Simulation summary

| Compound | Symmetry | Case | Method | Remark | Result |
|---|---|---|---|---|---|
| ZnCr4C2P | P-6m2, No. 187 | - | vdW-DF-cx | - | density of states within about 0.4 eV of the Fermi level 0.941 states/eV per atom |
| β-Cr2N | - | point defect Mn_Cr, substituted fraction x = 1/18 | AM05 | doubtful: the result may owe much to the strain of another method's geometry | density of states within about 0.4 eV of the Fermi level 1.137 states/eV per atom; spin polarisation near the Fermi level 2.66 %; net spin moment of the cell 6.286 μB; largest spin moment on one atom 2.740 μB |
| MgCaSb2 | - | (100) slab, ~9 Å thick ({100} of the parent tetragonal lattice) | PBEsol | doubtful: the gap is so narrow that the bands may be crossed or inverted | calculated smallest direct gap 0.256 eV |
| (11-20)-oriented SnTi4PN2 surface | P-6m2, No. 187 | slab thickness = 7.8 Å | vdW-DF3-opt2 | - | density of states within about 0.2 eV of the Fermi level 0.578 states/eV per atom |
| (010)-oriented BiWSc2O8 surface | Cmmm, No. 65 | slab thickness = 6.9 Å | WC | - | work function 6.18 eV |
| Mg2SiO4 | Cmc21, No. 36 | point defect Pd_Mg (4-fold site), substituted fraction x = 1/12 | r2SCAN | - | substitution energy 6.00 eV |
| Pt2CuAl3 | P-4m2 | neutral Al vacancy (next to 5 Al, 1 Cu and 4 Pt), 24-atom cell | HSE06 | - | density of states within about 0.4 eV of the Fermi level 0.322 states/eV per atom |
| La3SeS2 | P-3m1 | - | r2SCAN | - | lattice constant a 4.212 Å; lattice constant c 10.32 Å |